ZnAl4 (I4/m) (spin-orbit: if heavy) was studied in linear response in r2SCAN, where its electron-phonon coupling constant λ equals 0.43. Within linear response in r2SCAN, MgNbB4 (Pmma) is found to have an electron-phonon coupling constant λ of 0.27. Ti2Ge2N5 (P-3m1) was studied in linear response in r2SCAN, where its electron-phonon coupling constant λ equals 0.63. Within linear response in r2SCAN, TiV3C4 (R-3m) (spin-orbit: if heavy) is found to have an electron-phonon coupling constant λ of 0.88. Within linear response in r2SCAN, ScBeB2 (Cmcm) (spin-orbit: if heavy) is found to have an electron-phonon coupling constant λ of 0.30. Li2ScTiB6 (P3m1) was studied in linear response in r2SCAN, where its electron-phonon coupling constant λ equals 0.35. Within linear response in PBEsol, Ca2Rh3In (R-3m) is found to have an electron-phonon coupling constant λ of 0.48. TiNbC2 (R-3m) was studied in linear response in PBEsol, where its electron-phonon coupling constant λ equals 0.51.